RhScGe (#62) by r²SCAN → spectral bandwidth of optical hyperbolicity 0.00 eV, C* 4, CIELAB L* 75, colour coordinate a* -3, CIELAB b* 2, minimum plasma frequency over polarization directions 2.17 eV
CuPdLaSi2 (#119) by r2SCAN, for the best-conducting or the mean polarisation (remark: above a zero of ε1 at 2.33 eV that is too damped to count) → lowest plasmon resonance energy (max-conductivity or avg. polarization) 14.34 eV